Simulation summary

At the optB88-vdW//rev-vdW-DF2 level, the reaction Rh(acac)(cod)* → Rh(cod)* + acac* on Rh(111) precovered with 10.2 H per nm² (1.57 nm² cell, acac: acetylacetonate, cod: 1,5-cyclooctadiene) (remark: the same calculation in rev-vdW-DF2 missed its lab check on clean surfaces' barriers; DFT didn't follow the whole path; the clean surface's value is doubtful) shows an energy of the transition state less that on the clean surface, both relative to the gas of 0.35 eV.
At the r2SCAN+rVV10 level, a single Ru adatom at an A step (with a square microfacet) of fcc Co(111) (remark: this method missed its lab check on barriers) shows a hopping barrier on the upper terrace of 0.035 eV, a hopping barrier along the step's foot of 0.231 eV, a barrier for descending the step by a hop, from its upper edge of 1.261 eV, a Ehrlich-Schwoebel barrier by a hop (descent saddle less terrace saddle) of 1.226 eV, a barrier for descending the step by exchange, from its upper edge of 0.443 eV and a Ehrlich-Schwoebel barrier by exchange (descent saddle less terrace saddle) of 0.407 eV.